Calculated properties

Compound; Space group; System; Theory; Remark; Result
CdSb2; Pna21; -; r²SCAN+rVV10; -; "ρ 5.57 g/cm3; energy relative to the most stable decomposition products 37 meV per atom; energy of cohesion 2.31 eV/atom"
TiRu3O8; Immm; -; DFT-r2SCAN; -; E_form -1.7 eV/atom
monoclinic KSbS₂; C2/c; -; r²SCAN+rVV10; -; bulk modulus K 21 GPa
Al2SiO5; Pnnm; (110) surface; DFT-r2SCAN; -; surface energy γ 0.8 J/m^2
orthorhombic ZnCdSb₄; P2₁2₁2₁; temperature: 300; Boltzmann equation in PET-MAD, on a structure that the potential relaxed and DFT didn't; -; "Tr(κ_L)/3 at 300 K (BTE, ML interatomic potential) 2.88 W/mK; BTE-calculated κ_latt in the direction of easiest heat flow at 300 K (ML interatomic potential) 3.11 W/mK; lattice contribution to the thermal conductivity at 300 K, minimized over direction (Boltzmann equation, ML interatomic potential) 2.43 W/mK; highest-to-lowest directional ratio of lattice thermal conductivity κ_l at 300 K obtained by solving the BTE with a machine learning potential (MLP) 1.28; average lattice thermal conductivity without isotope scattering at 300 K from the Boltzmann transport equation with a machine-learned interatomic potential 2.89 W/mK; mean relative phonon linewidth at 300 K (BTE, machine-learning potential) 1.39 %"
nevskite (BiSe); -; -; r²SCAN+rVV10; -; total magnetic moment per atom 0.0 μB per atom
tetragonal Sc₂MnN₂; I4/mmm; -; DFT-r2SCAN; -; E_form -1.6 eV/atom
K3AgCO3; P63/mmc; -; DFT-r2SCAN; the magnetic order is undecided; "largest atomic magnetic moment 0.02 μ_B; μ_0M_s 0.03 T; magnitude of the spin polarization at the Fermi level 72 %"